First-principles data

| Compound | System | Theory | Remark | Result |
|---|---|---|---|---|
| amorphous HfO2 surface with an OH density of 6.7 nm⁻² | reaction O-H* + Si2H6 → O-SiH3* + SiH4, in-plane cell area 1.19 nm² | HSE06-D3(BJ)//r2SCAN+rVV10 | r2SCAN+rVV10 missed its lab check on barriers; one patch of a glass that a learned potential made | activation energy from the adsorbed state 0.95 eV; apparent activation energy relative to the separated reactants 0.16 eV |
| amorphous MoO3 with 4.1 OH per nm² (a model of molybdenum's native oxide) | reaction C4H10O3P* + H2 → BuPO3H2 + H* at a full inhibitor layer of butylphosphonic acid (bound by BuPO3H2 + OH* → PC4H10O3* + H2O; 3.4 per nm²), 1.46 nm² cell | rev-vdW-DF2//r2SCAN+rVV10 | r2SCAN+rVV10 missed its lab check on layers' densities and losses; from a constrained structure, not a true saddle; one patch of a glass that a learned potential made; the reference surface relaxed to a lower form | activation energy from the adsorbed state 1.30 eV; apparent activation energy relative to the separated reactants 1.22 eV |
| clean Cu(111) surface | reaction Ru(dmpd)2 → Ru(dmpd)* + dmpd* (Ru(dmpd)2 = bis(2,4-dimethylpentadienyl)ruthenium), in-plane cell area 1.48 nm² | optB88-vdW//r2SCAN+rVV10 | r2SCAN+rVV10 missed its lab check on barriers; from a constrained structure, not a true saddle | activation energy from the adsorbed state 1.78 eV; apparent activation energy relative to the separated reactants 0.77 eV |
| amorphous Al2O3 surface with an OH density of 7.2 nm⁻² | reaction C6H15OSi* + H2 → C6H16OSi + H* at a full inhibitor layer of butyl(dimethylamino)dimethylsilane (bound by SiMe2(nBu)(NMe2) + H* → SiC6H15* + C2H7N; 2.7 per nm²), in-plane cell area 1.11 nm² | r2SCAN+rVV10 | this method missed its lab check on layers' densities and losses; one patch of a glass that a learned potential made; the slab has a lower form | activation energy from the adsorbed state 1.88 eV; apparent activation energy relative to the separated reactants 1.79 eV; ΔE_rxn (separated reactants → adsorbed products) 1.77 eV; reaction energy to the fully separated products, referenced to the separated reactants 2.24 eV; by-product desorption energy 0.47 eV |
| Mo(110) surface covered by half a monolayer of oxygen on triply coordinated sites in a (2×1) pattern | reaction C4H9S* → C4H8 + S* + H* at a full inhibitor layer of butanethiol (bound by BuSH → C4H9S* + ½ H2; 5.0 per nm²), in-plane cell area 1.82 nm² | RPBE//r2SCAN+rVV10 | r2SCAN+rVV10 missed its lab check on layers' densities and losses | ΔE‡ 1.59 eV; E_rxn, adsorbed final state 0.50 eV; overall reaction energy to the desorbed, non-interacting products -0.26 eV; by-product desorption energy -0.77 eV |
| Si0.5Ge0.5(100)-(2×1), with one Cl on each dimer atom | reaction PH2(tBu) → PH(tBu)* + H* (PH2(tBu) = (tert-butyl)phosphine), 1.22 nm² cell | optB88-vdW//r2SCAN+rVV10 | r2SCAN+rVV10 missed its lab check on barriers; a lower, reacted state exists; one random arrangement of the alloy | activation energy from the adsorbed state 1.07 eV |
| pristine (100) surface of TiN | reaction Ru(tmm)(CO)3 → Ru(tmm)(CO)2* + CO* (Ru(tmm)(CO)3 = tricarbonyl(trimethylenemethane)ruthenium) at a full inhibitor layer of butanoic acid (bound by nPrCOOH → C4H7O2* + ½ H2; 5.6 per nm²), less one molecule per cell,, in-plane cell area 1.78 nm² | rev-vdW-DF2//r2SCAN+rVV10 | not checked against measurements; a higher saddle may lie on the way; from a constrained structure, not a true saddle; its electronic state is in doubt | activation energy from the adsorbed state 2.84 eV |
| bare WC(0001), ending in W | reaction Hf(NMe2)4 → C8H23HfN4* + H* (by C-H scission; Hf(NMe2)4 = tetrakis(dimethylamido)hafnium) at a full inhibitor layer of aniline (bound by aniline → C6H6N* + ½ H2; 3.4 per nm²), 0.88 nm² cell | optB88-vdW//r2SCAN+rVV10 | not checked against measurements; crowded by its periodic images; from a constrained structure, not a true saddle; the layer has a lower form | activation energy from the adsorbed state 2.26 eV |
| H-capped silicon (100)-(2×1) surface, one H on each atom of the dimers | reaction NiCp2 → NiC10H10* (in which the surface's Si-Si bond parts; NiCp2 = bis(cyclopentadienyl)nickel), in-plane cell area 1.18 nm² | optB88-vdW//r2SCAN+rVV10 | r2SCAN+rVV10 missed its lab check on barriers; a spin crossing wasn't calculated; its electronic state is in doubt | activation energy from the adsorbed state 1.50 eV; apparent activation energy relative to the separated reactants 0.85 eV |
| β-Si3N4(0001) with surface group densities of 6.0 nm⁻² (OH) and 6.0 nm⁻² (NH) | reaction Mo(PhEt)2 → Mo(PhEt)* + PhEt (Mo(PhEt)2 = bis(ethylbenzene)molybdenum), in-plane cell area 1.50 nm² | HSE06-D3(BJ)//r2SCAN+rVV10 | r2SCAN+rVV10 missed its lab check on barriers; a higher saddle may lie on the way; a lower path may exist; the slab has a lower form | activation energy from the adsorbed state 2.32 eV; apparent activation energy relative to the separated reactants 1.33 eV |
| amorphous WO3 with 4.1 OH per nm² (a model of tungsten's native oxide), carrying the product of O-H* + Mo(cht)(CO)3 → O-Mo(CO)3(cht·H)* | reaction Mo(CO)3(cht·H)* + H2 → MoH(CO)3* + cht·H2, in-plane cell area 1.46 nm² | rev-vdW-DF2//r2SCAN+rVV10 | not checked against measurements; a higher saddle may lie on the way; one patch of a glass that a learned potential made; the precursor's own reaction is doubtful | activation energy from the adsorbed state 1.23 eV; apparent activation energy relative to the separated reactants 1.12 eV |
| 1 ML H(fcc)/Ru(0001) | reaction Hf(NMe2)4 → HfC8H24N4(H)* (in which its N bonds to the surface's H, with what it took from the surface in brackets; Hf(NMe2)4 = tetrakis(dimethylamido)hafnium), in-plane cell area 1.01 nm² | optB88-vdW//r2SCAN+rVV10 | r2SCAN+rVV10 missed its lab check on barriers | activation energy from the adsorbed state 0.58 eV; apparent activation energy relative to the separated reactants -0.61 eV |